Calculated properties

NaScGeO₄ [I4̄]; DFT-PBEsol; energy of formation: -2.33 eV per atom
CaZnO₂ [Cmcm]; rev-vdW-DF2; mean electron mass: 0.35 electron masses
KAu2PSe4 [I222], at 1.5 GPa; hybrid DFT (HSE06); lattice constant a: 6.426 Å; lattice constant b: 8.052 Å; lattice constant c: 8.368 Å; density: 5.983 g/cm³; mean distance to the nearest neighbour: 2.428 Å; shortest distance from P to its first shell of neighbours: 2.225 Å
ScHfPtPd [F-43m]; DFT-PBEsol; density of states within about 0.2 eV of the Fermi level: 0.809 states/eV per atom; mean Fermi velocity: 4.945 10⁵ m/s; shear modulus (Hill average): 38.84 GPa; Young's modulus (Hill average): 107.8 GPa; elastic constant C11: 191.9 GPa; elastic constant C12: 143.5 GPa
Sn6SSe4Te [P3m1], on the lattice of Ge6SSe4Te; DFT-PBEsol; mean distance to the nearest neighbour: 2.791 Å; mean distance from the Sn site to its first shell of neighbours: 2.799 Å
BaAl₂AgGe [I4mm]; vdW-DF-C09; computed band gap: 0.00 eV
Li2Bi2O2SSe [P4mm]; rVV10; shear modulus (Hill average): 31.04 GPa; Young's modulus (Hill average): 80.35 GPa; elastic constant C11: 130.0 GPa; elastic constant C12: 52.29 GPa; elastic constant C13: 38.40 GPa
In₃Al₂As₅ [R3m], +1.5% uniaxial strain along [0001]; hybrid DFT (HSE06); computed band gap: 0.89 eV
MgSnO3 [P21/m], -2.4% uniaxial strain along [010]; DSH; computed band gap: 6.02 eV [experiment: MgSnO3 (phase not stated): optical gap = 3.38 eV (film, direct allowed, spray-deposited from 1:1 Mg:Sn solution, annealed at 500 C, Tauc plot)]
Ga₄PAs₂Sb [P4̄m2]; DFT (r2SCAN); hole mass (harmonic mean over directions): 0.122 m_e; shear modulus (Hill average): 44.81 GPa; Young's modulus (Hill average): 110.8 GPa; elastic constant C11: 136.7 GPa; elastic constant C12: 23.34 GPa
Ca6SSe3Te2 [C2/m]; PBE0+SOC; computed band gap: 3.00 eV
GaAl₃P₂Sb₂ [P4̄m2], -1% uniaxial strain along [001]; DFT-PBEsol; volume: 24.2 Å³ per atom